According to r2SCAN, the Hf2Si/InAlAs2(110) metal-semiconductor junction has an interfacial energy γ of 0.80 J/m2. At the r2SCAN level, IrSn on AlN(0001) shows an interfacial energy γ of 2.18 J/m2. According to r2SCAN, the Be/ZnO(000-1) metal-semiconductor junction has an interfacial energy γ of -4.09 J/m2. At the r2SCAN level, the PdTe2/β-Ga2O3(001) metal-semiconductor junction shows an interfacial energy γ of 1.69 J/m2. At the r2SCAN level, Hf4CuSi4 on SiGe(110) shows an interfacial energy γ of 0.77 J/m2. At the r2SCAN level, Y2C on ZnO(000-1) shows an interfacial energy γ of -8.41 J/m2. At the r2SCAN level, the Cr3Ga/6H-SiC(000-1) metal-semiconductor junction shows an interfacial energy γ of 2.41 J/m2. At the r2SCAN level, the VPd3/Ge(110) metal-semiconductor junction shows an interfacial energy γ of 0.05 J/m2. According to r2SCAN, the YRh5/CdTe(110) metal-semiconductor junction has an interfacial energy γ of -0.02 J/m2. According to r2SCAN, the WSi2/GaN(0001) metal-semiconductor junction has an interfacial energy γ of 2.27 J/m2. At the r2SCAN level, ZrNi on β-Ga2O3(001) shows an interfacial energy γ of -3.04 J/m2. At the r2SCAN level, the Er3Si5/4H-SiC(000-1) metal-semiconductor junction shows an interfacial energy γ of 1.20 J/m2. According to r2SCAN, LaRu2 on Ge(110) has an interfacial energy γ of -1.79 J/m2. At the r2SCAN level, YSe on 4H-SiC(0001) shows an interfacial energy γ of 1.77 J/m2. At the r2SCAN level, the Sc3Si5/InGaP2(110) metal-semiconductor junction shows an interfacial energy γ of 0.02 J/m2. At the r2SCAN level, the Zr5Si3/Si(100) metal-semiconductor junction shows an interfacial energy γ of 0.95 J/m2. At the r2SCAN level, ZrSi on O-terminated diamond(110) shows an interfacial energy γ of -2.47 J/m2. According to r2SCAN, the Ti/InP(110) metal-semiconductor junction has an interfacial energy γ of -2.02 J/m2. According to r2SCAN, PdGa5 on AlGaN2(000-1) has an interfacial energy γ of 1.35 J/m2. According to r2SCAN, the CaAl2/Si(100) metal-semiconductor junction has an interfacial energy γ of 0.68 J/m2. At the r2SCAN level, the NbS/GaAs(100) metal-semiconductor junction shows an interfacial energy γ of 0.28 J/m2. At the r2SCAN level, Sc2Sb on InP(110) shows an interfacial energy γ of -1.00 J/m2. At the r2SCAN level, the AuCu3/AlGaN2(000-1) metal-semiconductor junction shows an interfacial energy γ of 1.82 J/m2. At the r2SCAN level, the TiB2/Cd2SeTe(001) metal-semiconductor junction shows an interfacial energy γ of 2.12 J/m2.